At the rev-vdW-DF2 level, the band of the O-H stretch of hydrogen-bonded OH bonded to Hf and Si (one mode per cell) at the reacting site before the step O-HfI3* + NH3 → O-HfI2(NH2)* + HI (earlier: HfI4 binds at O-H and loses I as HI) on low-cristobalite SiO<sub>2</sub>(101) (single-silanol coverage: 4.9 nm⁻²) (cell area 1.6 nm²) shows an average length of the stretching bonds of 0.992 Å.